A randomly substituted solid solution of Cu2HgSiSe2S2 (space group Pmn21) was studied in HSE, where its calculated bandgap bowing coefficient b equals 0.13 eV.
A randomly substituted solid solution of PbTeS (S fraction 0.886) (space group Fm-3m) was studied in HSE, where its calculated bandgap bowing coefficient b equals -0.03 eV.
Within HSE, a randomly substituted solid solution of (Ag0.9Cu0.1)2ZnSnS4 (space group I-42m) is found to have a calculated bandgap bowing coefficient b of 0.63 eV.
Within HSE, a randomly substituted solid solution of (Bi0.2335Sb0.7665)2Te3 (space group R-3m) is found to have a calculated bandgap bowing coefficient b of 0.17 eV.